First-principles data

## orthorhombic Hf1 S3 Se1 Sn1 (Imm2), phosphorus incorporated on the sulfur sublattice (P_S) (site 1 of 3), 1 of 12 replaced
DFT (LDA) results
remark: doubtful: it includes the strain energy of another functional's geometry
ΔE_sub: 2.56 eV

## Hf4Pd (I4/mmm), Mo substituting for Hf (13-fold site), 1 in 20
PET-OMat-S (machine-learned potential) results
ΔE_sub: 0.96 eV

## ZrTa2N (P4/nmm), C substituting for N, 1 in 8
hybrid DFT (HSE06) results
ΔE_sub: 1.37 eV

## monoclinic strontium dialuminate (SrAl4O7) (C2/c), calcium incorporated on the strontium sublattice (Ca_Sr), 1 of 4 replaced
DFT (r2SCAN) results
ΔE_sub: 0.18 eV

## tetragonal Hf2 Pd1 Sb3 (P-4m2), platinum incorporated on the palladium sublattice (Pt_Pd), 1 of 4 replaced
DFT (PBEsol) results
ΔE_sub: -0.18 eV

## monoclinic Cu1 Sc1 Se2 (P2/m), antimony incorporated on the selenium sublattice (Sb_Se) (next to 2 Cu and 3 Sc), 1 of 16 replaced
DFT (PBEsol) results
ΔE_sub: 2.33 eV

## Zr2VAl3 (R-3m), Ge substituting for Al, 1 in 12
SCAN+rVV10 results
remark: doubtful: it includes the strain energy of another functional's geometry
ΔE_sub: -0.46 eV

## monoclinic Br1 Co1 Te1 (Cm), iodine incorporated on the tellurium sublattice (I_Te), 1 of 12 replaced
rVV10 results
remark: doubtful
ΔE_sub: 0.07 eV

## tetragonal In6 Ni1 (P4/mmm), aluminum incorporated on the indium sublattice (Al_In) (site 3 of 3), 1 of 24 replaced
hybrid DFT (HSE06) results
remark: doubtful: the cells may differ in a second way, such as a distortion that only some of them made, so their differences needn't come from the stated change
ΔE_sub: 0.05 eV

## cubic Co2 Ge1 Mn1 (Fm-3m), indium incorporated on the germanium sublattice (In_Ge), 1 of 8 replaced
DFT (r2SCAN) results
ΔE_sub: 1.35 eV

## triclinic C6 Hf3 Nb1 Ta2 (P-1), boron incorporated on the carbon sublattice (B_C) (next to 3 Hf, 2 Nb and 1 Ta), 1 of 12 replaced
DFT (r2SCAN) results
ΔE_sub: 0.60 eV

## monoclinic ordered W0.75Mo0.25 (C2/m), lead incorporated on the molybdenum sublattice (Pb_Mo), 1 of 8 replaced
DFT (PBEsol) results
remark: doubtful
ΔE_sub: 2.74 eV